With r²SCAN, we obtain for the 99Ru Mössbauer parameters of tetragonal RuIrPdPt (P4mm, #99) a Ru isomer shift relative to Ru metal of -0.15 mm/s, a ruthenium nuclear quadrupole coupling e²Qq of -0.11 mm/s, a main component V_zz of the EFG tensor at Ru of -1.45 ×10²¹ V/m² and a quadrupole asymmetry parameter for ruthenium of 0.00.

With r2SCAN shifted to the HSE06 gap, we obtain for tetragonal Li2BaZrS4 (I-42m, #121) a long-wavelength limit of the optical refractive index n_∞ of 2.19, an optical permittivity ε_opt of 4.82, a n at 589 nm of 2.30, a long-wavelength refractive-index anisotropy of 0.017, a Δn(589 nm) of 0.022 and an Abbe number V_d of 16.

With r2SCAN+U+rVV10, we obtain for monoclinic RbCrCl3 (C2/c, #15) a mean-field transition temperature T_MF of 168 K, an asymptotic Curie temperature of -172 K and an energy span of the magnon dispersion of 22 meV.

With r2SCAN+rVV10, we obtain for antiperovskite Sr3SnO (Pm-3m, #221) a main component V_zz of the EFG tensor at Sr of -6.77 ×10²¹ V/m², a quadrupole asymmetry parameter for strontium of 0.00, an absolute value of eQV_zz/h at the strontium nucleus of 50.0 MHz, a position of the highest-frequency peak in the strontium NQR spectrum of 8.33 MHz, a main component V_zz of the EFG tensor at Sn of 0.00 ×10²¹ V/m² and a main component V_zz of the EFG tensor at O of 0.00 ×10²¹ V/m².

With r²SCAN, we obtain for YNi4Pt (F-43m) an Y 4d PDOS per atom integrated over occupied states of 2.4, an yttrium 4d band centre (filled states only, Fermi level at zero) of -2.81 eV, a Ni 3d PDOS per atom integrated over occupied states of 8.8, a nickel 3d band centre (filled states only, Fermi level at zero) of -1.77 eV, a Pt 5d PDOS per atom integrated over occupied states of 9.0 and a platinum 5d band centre (filled states only, Fermi level at zero) of -3.06 eV.

With r²SCAN, we obtain for rhombohedral Sm3DyO6 (R-3, #148) (remark: 4f levels left out) a convex hull distance ΔE_hull of 6 meV atom⁻¹ and a ρ of 7.37 g/cm^3.

Calculations on monoclinic CsMgVCl6 (C2, #5) with r2SCAN+U+rVV10 yield a μ_0M of 0.086 T.

Calculations on monoclinic MgNb2Co3Bi3 (Cc, #9) with HSE yield a calculated lowest direct bandgap of 1.39 eV, a calculated electronic band gap E_g with SOC included of 1.33 eV and a calculated direct gap E_g,dir with spin-orbit coupling included of 1.33 eV.

With r2SCAN+rVV10, we obtain for triclinic C7H15ClN2O4 (P1, #1) a formation energy of -0.18 eV atom⁻¹.

Calculations on monoclinic ZnGa2Se2S2 (C2, #5) with r²SCAN yield a compression modulus of 48 GPa.

Calculations on NiPdTe4 (P2/m) with r2SCAN+rVV10 (remark: metallic, and in good metals electrons carry most of the heat) yield a ratio of bulk to shear moduli (K/G) of 2.04, a speed of longitudinal sound waves of 3.50 km/s, a sound velocity v_T (shear mode) of 1.90 km/s, an average sound velocity of 2.12 km/s, a T_Debye of 221 K and a glass limit of κ_lat of 0.49 W m⁻¹ K⁻¹.

With r²SCAN, we obtain for Fe3Cr12S20 (P-1) a volume dependence of the magnetic moment, ∂ln m/∂ln V of 0.45 and a B of 78.5 GPa.

With r2SCAN+rVV10, we obtain for triclinic C12H9Cl2NO4 (P-1, #2) an atomic volume of 10.5 Å^3/atom.

Calculations on rhombohedral La3MgNi8 (R3m, #160) with r²SCAN yield a L* value of 79, an a* value of 0.00, a CIELAB b* (+ yellow, − blue) of 2 and a CIELAB chroma C* of 2.

Calculations on tetragonal Sr2Cu4ZnGe3 (P-4m2, #115) with r²SCAN yield a ρλ figure of merit along the worst transport axis of 20.1 ×10⁻¹⁶ Ω m².

With r²SCAN, we obtain for Pr2SiO4(CN2) (P-1) an effective hole mass along a direction 3° from the a axis of 0.64 mₑ, an effective mass of holes at an angle of 21° to [1−1−1] of 4.0 mₑ and an effective mass of holes at an angle of 17° to [01−1] of 9.2 mₑ.